{"compound": "Al3Lu", "space_group": "Pm-3m", "system": "0.2 at.% excess Lu", "method": "RPBE + dilute-defect thermodynamics", "remark": "the same calculation in r2SCAN missed its lab check on diffusion in compounds; a lower path may exist", "apparent activation energy for diffusion by the Lu vacancy mechanism at 300 °C, including vacancy formation and migration [eV]": 5.76, "effective activation energy for diffusion via the Al antisite-vacancy pair at 300 °C (formation + migration) [eV]": 8.79, "Q_2V,eff at 300 °C (E_f,2V + E_m,2V) [eV]": 4.83, "E_a = E_f + E_m for diffusion by the Lu interstitial mechanism at 300 °C, effective value [eV]": 2.27}